Calculated properties

ordered Hf0.5Zr0.5V2 (Cm, no. 8) / DFT (r2SCAN) / density: 7.990 g/cm³ / mean distance to the nearest neighbour: 2.585 Å / lattice constant a: 10.38 Å / lattice constant b: 10.41 Å / lattice constant c: 8.659 Å / β of the conventional cell: 122.8 °
Os5Sn2Si (I4/mmm, no. 139) / DFT-PBEsol / density: 16.50 g/cm³ / mean distance to the nearest neighbour: 2.652 Å / lattice constant a: 4.258 Å / lattice constant c: 13.51 Å / mean distance from the Os site to its first shell of neighbours: 2.798 Å
silver(I) selenide (Pn-3m, no. 224) / DFT (r2SCAN) / density: 5.440 g/cm³ / mean distance to the nearest neighbour: 2.445 Å / lattice constant a: 5.645 Å / mean distance from the Ag site to its 2 nearest neighbours: 2.445 Å; vs measured: Ag2Se (orthorhombic, P212121): density = 8.2 g/cm³
CoV (Pm-3m, no. 221), +0.5% uniaxial strain along [110] / DFT-PBEsol / density: 7.816 g/cm³ / mean distance to the nearest neighbour: 2.471 Å / shortest distance from V to its first shell of neighbours: 2.471 Å / longest distance from V to its first shell of neighbours: 2.479 Å / mean transverse strain: -0.182 %
Pb3ZnS2Se2 (R3m, no. 160) / DFT-PBEsol / density: 7.752 g/cm³ / mean distance to the nearest neighbour: 2.835 Å / lattice constant a: 4.083 Å / lattice constant c: 40.47 Å / mean distance from the Zn site to its 6 nearest neighbours: 2.691 Å
FeTi2Si2 (P4/mbm) / DFT-PBEsol / density: 5.095 g/cm³ / mean distance to the nearest neighbour: 2.384 Å / lattice constant a: 5.984 Å / lattice constant c: 3.782 Å / mean distance from the Si site to its 9 nearest neighbours: 2.507 Å
CoNi5Ti (I4mm, no. 107) / DFT (r2SCAN) / density: 8.405 g/cm³ / mean distance to the nearest neighbour: 2.465 Å / lattice constant a: 2.544 Å / lattice constant c: 24.44 Å / mean distance from the Ti site to its 12 nearest neighbours: 2.599 Å
Pt2Zn4GaSi (P-6m2, no. 187) / DFT (r2SCAN) / density: 10.14 g/cm³ / mean distance to the nearest neighbour: 2.529 Å / lattice constant a: 4.199 Å / lattice constant c: 8.036 Å / mean distance from the Ga site to its 3 nearest neighbours: 2.424 Å
VMo3SSe7 (P3m1, no. 156) / rVV10 / density: 6.122 g/cm³ / mean distance to the nearest neighbour: 2.536 Å / lattice constant a: 3.342 Å / lattice constant c: 25.90 Å / mean distance from the V site to its 6 nearest neighbours: 2.517 Å
CoCr2SnO6 (R3, no. 146) / DFT (r2SCAN) / density: 5.993 g/cm³ / mean distance to the nearest neighbour: 1.987 Å / lattice constant a: 5.136 Å / lattice constant c: 13.74 Å / mean distance from the Co site to its 6 nearest neighbours: 2.112 Å
CsCd4N2As (P4/mmm, no. 123) / DFT (r2SCAN) / density: 6.286 g/cm³ / mean distance to the nearest neighbour: 2.565 Å / lattice constant a: 4.205 Å / lattice constant c: 10.24 Å / mean distance from the Cd site to its 2 nearest neighbours: 2.331 Å
SmLiO2 (R-3m, no. 166) / DFT-PBEsol / density: 4.983 g/cm³ / mean distance to the nearest neighbour: 1.919 Å / lattice constant a: 3.558 Å / lattice constant c: 17.27 Å / mean distance from the Li site to its 2 nearest neighbours: 1.782 Å; vs measured: SmLiO2 (δ, P21/c): density = 6.64 g/cm³ (powder, from unit cell)
Pd2Ge2TeSe (P21) / DFT (r2SCAN) / density: 7.824 g/cm³ / mean distance to the nearest neighbour: 2.531 Å / lattice constant a: 6.208 Å / lattice constant b: 6.218 Å / lattice constant c: 6.210 Å / β of the conventional cell: 90.76 °
Cu4Al (P2_13, no. 198), +2% biaxial strain in the (001) plane / DFT (r2SCAN) / density: 7.531 g/cm³ / mean distance to the nearest neighbour: 2.447 Å / shortest distance from Al to its first shell of neighbours: 2.367 Å / longest distance from Al to its first shell of neighbours: 2.703 Å / strain normal to the (001) plane: -2.418 %
BaBiSbO6 (P312, no. 149) / DFT (r2SCAN) / density: 6.245 g/cm³ / mean distance to the nearest neighbour: 2.096 Å / lattice constant a: 5.475 Å / lattice constant c: 5.778 Å / mean distance from the Sb site to its 6 nearest neighbours: 2.003 Å
ScPt5As (P4/mmm, no. 123) / DFT (r2SCAN) / density: 16.03 g/cm³ / mean distance to the nearest neighbour: 2.615 Å / lattice constant a: 4.012 Å / lattice constant c: 7.048 Å / mean distance from the Pt site to its first shell of neighbours: 2.803 Å
NaPrRuH6 (F-43m) / DFT-PBEsol / density: 5.040 g/cm³ / mean distance to the nearest neighbour: 1.885 Å / lattice constant a: 7.095 Å / mean distance from the Pr site to its 12 nearest neighbours: 2.509 Å
BaCaHgP2 (P1, no. 1), P1 order with 64% unlike pairs / DFT (r2SCAN) / density: 5.338 g/cm³ / mean distance to the nearest neighbour: 2.780 Å / lattice constant a: 8.654 Å / lattice constant b: 8.683 Å / lattice constant c: 8.692 Å
Zr7Ni6 (R-3m) / DFT (r2SCAN) / density: 7.699 g/cm³ / mean distance to the nearest neighbour: 2.659 Å / lattice constant a: 5.169 Å / lattice constant c: 27.70 Å / mean distance from the Zr site to its first shell of neighbours: 2.991 Å
gamma-Si3N4 (Fd-3m), +0.8% uniaxial strain along [110] / hybrid DFT (HSE06) / density: 4.048 g/cm³ / mean distance to the nearest neighbour: 1.799 Å / shortest distance from N to its first shell of neighbours: 1.768 Å / longest distance from N to its first shell of neighbours: 1.878 Å / mean transverse strain: -0.127 %; vs measured: unstrained Si3N4 (γ, Fd-3m): density = 4 g/cm³
FeCo8 (I4/mmm, no. 139) / DFT-PBEsol / density: 9.278 g/cm³ / mean distance to the nearest neighbour: 2.427 Å / lattice constant a: 7.380 Å / lattice constant c: 3.466 Å / mean distance from the Fe site to its 12 nearest neighbours: 2.475 Å
iron diboride (R-3m, no. 166) / DFT (r2SCAN) / density: 5.736 g/cm³ / mean distance to the nearest neighbour: 1.868 Å / lattice constant a: 2.991 Å / lattice constant c: 17.37 Å / mean distance from the Fe site to its 10 nearest neighbours: 2.127 Å
UFe4Al (F-43m) / DFT-PBEsol (remark: doubtful) / density: 10.32 g/cm³ / mean distance to the nearest neighbour: 2.522 Å / lattice constant a: 6.799 Å / mean distance from the Fe site to its 6 nearest neighbours: 2.404 Å
YSc2Al2N5 (R3m, no. 160) / DFT (r2SCAN) / density: 4.663 g/cm³ / mean distance to the nearest neighbour: 2.179 Å / lattice constant a: 3.132 Å / lattice constant c: 38.09 Å / mean distance from the Al site to its 6 nearest neighbours: 2.127 Å
VPd5Te (P4/mmm) / DFT (r2SCAN) / density: 9.940 g/cm³ / mean distance to the nearest neighbour: 2.728 Å / lattice constant a: 3.978 Å / lattice constant c: 7.501 Å / mean distance from the V site to its 12 nearest neighbours: 2.769 Å
Sr2Mn2OSe2F2 (I4/mmm, no. 139), spins alternating (101) planes / DFT-PBEsol / density: 5.320 g/cm³ / mean distance to the nearest neighbour: 2.386 Å
ordered PbHf0.5Zr0.5F6 (C222, no. 21) / hybrid DFT (HSE06) / density: 6.670 g/cm³ / mean distance to the nearest neighbour: 2.122 Å / lattice constant a: 7.539 Å / lattice constant b: 11.14 Å / lattice constant c: 5.407 Å / mean distance from the Pb site to its 10 nearest neighbours: 2.700 Å
GdSH (P4/nmm, no. 129) / DFT-PBEsol / density: 6.929 g/cm³ / mean distance to the nearest neighbour: 2.485 Å / lattice constant a: 3.770 Å / lattice constant c: 6.418 Å / mean distance from the H site to its 8 nearest neighbours: 2.501 Å
NbV3 (P4/nmm, no. 129) / DFT-PBEsol / density: 7.222 g/cm³ / mean distance to the nearest neighbour: 2.606 Å / lattice constant a: 3.044 Å / lattice constant c: 12.19 Å / mean distance from the Nb site to its 13 nearest neighbours: 2.862 Å
Ru2Ge (P6_3/mmc, no. 194) / DFT (r2SCAN) / density: 10.84 g/cm³ / mean distance to the nearest neighbour: 2.531 Å / lattice constant a: 4.304 Å / lattice constant c: 5.247 Å / mean distance from the Ru site to its first shell of neighbours: 2.741 Å
InB4N2As3 (R3m) / DFT (r2SCAN) / density: 5.425 g/cm³ / mean distance to the nearest neighbour: 1.873 Å / lattice constant a: 3.002 Å / lattice constant c: 48.34 Å / mean distance from the B site to its first shell of neighbours: 1.898 Å
Bi2CF2 (P-3m1, no. 164) / DFT-PBEsol / density: 9.279 g/cm³ / mean distance to the nearest neighbour: 2.481 Å / lattice constant a: 3.743 Å / lattice constant c: 6.901 Å / mean distance from the Bi site to its 7 nearest neighbours: 2.577 Å